Computed values

compound & space group & case & method & remark & result & experimental value \\
\hline
Ge6 Mo2 W1 (100) & Fmmm & t$_{film}$ = 7.0 Å & DFT (PBEsol) & - & γ$_{surf}$ 1.9 J m⁻² & - \\
barium nickelate & P6$_3$mc & $\mathrm{Re_{Ni}}$ defect, 1 out of 6 & DFT (r2SCAN) & - & M$_{tot}$ per cell 2.999 Bohr magnetons; maximum spin magnetic moment on a single atom 1.272 Bohr magnetons & - \\
O11 Sr1 Ta2 V2 & Cm & $\mathrm{Re_{Ta}}$ defect (site 2 of 2), 1 out of 4 & hybrid DFT (HSE06) & - & calculated max. energy gap near E$_F$ 1.775 eV; calculated gap between the highest occupied and lowest unoccupied levels 0.000 eV; M$_{tot}$ per cell 2 Bohr magnetons; maximum spin magnetic moment on a single atom 1.519 Bohr magnetons & - \\
Al2 Pd2 Ti3 & R-3m & - & PBEsol+DMFT & - & max. long-lived d moment (PM state) 0.663 Bohr magnetons; max. instantaneous d moment 1.749 Bohr magnetons & - \\
Pt5 Ti1 (100) & Cmmm & t$_{film}$ = 5.8 Å & DFT (r2SCAN) & - & WF 5.1 eV & - \\
Al5 Au1 Ir1 La1 & Imm2 & - & PET-OMAD-S (machine-learned potential) & - & minimum optical phonon frequency ω$_{min}$ at the Γ point (imaginary modes negative) 50.94 cm^-1 & - \\
C1 La1 O1 (010) & C2/m & t$_{film}$ = 7.9 Å & r2SCAN+D4 & doubtful: it includes the strain energy of another functional's geometry & γ$_{surf}$ 1.0 J m⁻² & - \\
C1 N1 Nb2 & Imm2 & - & SevenNet-0 (machine-learned potential) & - & E$_{form}$ -0.6 eV per atom & - \\
Mn7Co & Fm-3m & Ni substituting for Co, 1 in 4 & DFT (r2SCAN) & doubtful: it includes the strain energy of another functional's geometry & substitution energy E$_{sub}$ -3.3 eV & - \\
CaZnO2 & P3121 & (10-10) surface, 6.3 Å film & DFT (PBEsol) & - & calculated min. direct gap 2.426 eV & - \\
Sr2NbN3 & C2/c & (001) surface, 18.7 Å film & r2SCAN+SOC & - & ionisation energy 4.1 eV & - \\
cesium pentafluoroaluminate & P4/mmm & - & DFT (PBEsol) & - & calculated energy gap 6.0 eV & - \\
Al3 As2 Cu1 Se2 & P-4m2 & $\mathrm{P_{As}}$ defect, 1 out of 8 & hybrid DFT (HSE06) & doubtful: it includes the strain energy of another functional's geometry & substitution energy E$_{sub}$ -0.2 eV & - \\
rhombohedral aluminum carbide & R-3m & $\mathrm{W_{Al}}$ defect (4-fold site), 1 out of 28 & MGGAC & - & M$_{tot}$ per cell 1.022 Bohr magnetons; maximum spin magnetic moment on a single atom 0.687 Bohr magnetons & - \\
I5 K2 Mn1 (100) & I4mm & t$_{film}$ = 8.3 Å & TM & - & electron affinity (EA) 5.2 eV & - \\
C2 In1 S1 Sc4 & P-6m2 & $\mathrm{S_{In}}$[0] defect, 32 atoms per supercell & MS-PBEl & - & electronic DOS in a window of about ±0.4 eV centered on the Fermi energy 0.242 states/eV per atom & - \\
K1 Nd1 S2 & R-3m & - & DFT (r2SCAN) & - & maximum spin magnetic moment on a single atom 3.007 Bohr magnetons & - \\
PdP3 & Im-3 & - & hybrid DFT (HSE06) & - & electronic DOS in a window of about ±0.4 eV centered on the Fermi energy 0.337 states/eV per atom & - \\
CoCuIn2 & P6/mmm & - & DFT (r2SCAN) & - & a-axis length 5.248 angstrom; length of lattice vector c 9.027 angstrom & - \\
MgCdZn3Te5 & Cm & (010) surface, 6.6 Å film & DFT (PBEsol) & - & ionisation energy 5.3 eV & - \\
In4 Pt1 & P4/nbm & - & PET-OMat-S (machine-learned potential) & without LO-TO splitting & highest Γ-point phonon frequency 139 cm^-1 & - \\
Al5 As6 In1 & C2 & - & r2SCAN+D4 & - & calculated energy gap 1.8 eV & - \\
Ag1 Rh1 Ti4 (110) & P4/mmm & t$_{film}$ = 4.2 Å & optB88-vdW & - & calculated energy gap 0.0 eV & - \\
Cl2 K1 Tl1 (11-20) & R3m & t$_{film}$ = 10.8 Å & hybrid DFT (HSE06) & - & calculated min. direct gap 4.763 eV & - \\
AlN & P42/mnm & - & M06-SX & - & calculated energy gap 5.6 eV & AlN (hexagonal): band gap = 6.2 eV (300 K, direct) \\
Bi3 Sb1 Se1 Te5 & Cm & $\mathrm{V_{Bi}}$[0] defect (site 1 of 3), 30 atoms per supercell & HSE06+D3(BJ) & doubtful & calculated max. energy gap near E$_F$ 0.488 eV; M$_{tot}$ per cell 0.000 Bohr magnetons; maximum spin magnetic moment on a single atom 0.000 Bohr magnetons & - \\
As2 Be1 Ge1 (110) & I-42d & t$_{film}$ = 11.4 Å & hybrid DFT (HSE06) & - & calculated energy gap 0.9 eV & - \\
Cd1 La1 Pd1 & P31m & $\mathrm{Li_{Pd}}$ defect (next to 3 Cd and 6 La), 1 out of 9 & DFT (PBEsol) & - & substitution energy E$_{sub}$ 1.8 eV & - \\
Al1 Ca1 O1 Y2 & P4/mmm & $\mathrm{Y_{Al}}$[0] defect, 30 atoms per supercell & DFT (r2SCAN) & - & average displacement of first-nearest-neighbor atoms away from the defect site 0.046 angstrom; largest host-atom relaxation distance 0.093 angstrom & - \\
Al7 As4 Ga1 Sb4 & R3m & $\mathrm{Ga_{Al}}$[0] defect (site 6 of 7), 48-atom supercell, elemental reference states & hybrid DFT (HSE06) & doubtful: it includes the strain energy of another functional's geometry & formation enthalpy 0.1 eV & - \\
Au1 Ni1 Sn4 (101) & P4/mmm & t$_{film}$ = 7.4 Å & BEEF-vdW & - & electronic DOS in a window of about ±0.2 eV centered on the Fermi energy 0.421 states/eV per atom & - \\
N6 Sr1 & Fddd & $\mathrm{Si_{N}}$ defect (3-fold site), 1 out of 36 & DFT (r2SCAN) & - & M$_{tot}$ per cell 1 Bohr magnetons; maximum spin magnetic moment on a single atom 0.214 Bohr magnetons & - \\